DFT results

ZnSc2Se4 (Fd-3m) was studied in r²SCAN, where its high-frequency dielectric constant ε∞ (r2SCAN) equals 8.01.